DFT results

* Ti5In2N3 [R-3m]: PET-OMat-S (machine-learned potential) lowest Γ-point phonon frequency excluding acoustic modes (imaginary reported as negative) 63.41 1/cm